Computed values

Crystal	Symmetry	Functional	Remark	Formation energy per atom [eV per atom]
RbBeF₃	No. 19	r2SCAN+D3(BJ)	-	-3.39
K₂Sn₃Te₅	No. 12	BEEF-vdW	doubtful: it includes the strain energy of another functional's geometry	-0.52
ordered AgZn₂Al₀.₅Ga₀.₅O₄	No. 38	MACE-MPA-0 (machine-learned potential)	-	-1.58
Ba2VS4	P21/m	DFT (r2SCAN)	-	-1.90
ordered Ga₀.₅Al₀.₅As₀.₅Sb₀.₅	No. 25	r2SCAN+D4+SOC	doubtful: it includes the strain energy of another functional's geometry	-0.36
SrAg₂In₅	No. 71	DFT (r2SCAN)	-	-0.26
ordered CdS₀.₇₅Se₀.₂₅	No. 47	DFT (r2SCAN)	-	-0.69
HfSc₂Pt₂Ag₃	No. 38	r2SCAN-L	-	-0.64
CsAg₂Br₃	No. 63	DFT (r2SCAN)	-	-1.08
ordered In₀.₅Ga₀.₅Se	No. 25	PBEsol+D3(BJ)	doubtful: it includes the strain energy of another functional's geometry	-0.43
Sc₆AlGaO	No. 216	hybrid DFT (HSE06)	-	-0.96
LaTaSi₃	No. 194	optB88-vdW	doubtful: it includes the strain energy of another functional's geometry	-0.51